Calculated properties

Task: estimate the LDA on PBEsol geometries result for randomly distributed Ti_Al substitutional defects in Al₃Ti (titanium trialuminide) (I4/mmm, #139) (D022 structure, 12.0 per 100 lattice sites (16% of the Al sites), ferromagnetic starting moments) (remark: from only two cells; relaxed without spin).
Answer: average magnitude of the atomic magnetic moments 0.00 μB and max. abs. site magnetic moment 0.00 μB

Task: estimate the LDA on PBEsol geometries result for a random distribution of vanadium vacancies in V₃Si (trivanadium silicide) (Pm3̄n, #223) (6.2 per 100 lattice sites, i.e. 8% of the V sublattice, ferromagnetic initialization).
Answer: average magnitude of the atomic magnetic moments 0.00 μB and max. abs. site magnetic moment 0.00 μB